crystal; symmetry; theory; remark; Ag2AlAsS4–Au2AlAsS4 mixing energy (P1 endmembers as reference) [meV/atom]
AlAuAgAsS4; P1; PBEsol; doubtful: the cell and its end members may not have kept one structure; 0.469